At the MS2 level, LaNO$_{2}$Zr in Pmma, #51 shows a conduction-band effective mass of 0.51 m₀.

According to PBEsol+D3(BJ), zinc silicon nitride (ZnSiN$_{2}$) in R3m, #160 has a conduction-band effective mass of 0.22 m₀.

At the PBE+D3(BJ) level, ordered W$_{0.5}$Mo$_{0.5}$Se$_{2}$ in C2/m, #12 (remark: doubtful) shows a conduction-band effective mass of 0.50 m₀.

At the DFT (LDA) level, a 2D sheet of Br$_{4}$NaSb (on the lattice of AgSbBr4) shows a conduction-band effective mass of 0.42 m₀.